First-principles data

Q: What does HSE06+D3(BJ) give for an O dangling bond (backed by two Al) with F in place of the O near the interface of amorphous Al2O3 on monolayer WSe2 (1.3 Å into the amorphous Al2O3 from interface 1) (remark: one site in one model; shallow levels aren't counted)?
A: The equilibrium defect charge for any Fermi-level position within the band gap of monolayer WSe2 is 0.00 e.